Computed values

Crystal	Space group	Theory	Result
Cd2ZnTe3	Cc	r2SCAN+rVV10	r2SCAN Boltzmann-transport lattice thermal conductivity κ<sub>l</sub> along the best-conducting direction at room temperature 4.23 W m-1 K-1
Cu<sub>8</sub>As	I4/mmm, no. 139	r2SCAN+rVV10, from the optical spectrum	intraband plasma energy ħω_p 6.33 eV